In5GaSe6, 2D slab; HSE06 hybrid DFT; computed band gap 2.52 eV
BiCl3 (C2/m); PBE+D3(BJ); computed band gap 3.13 eV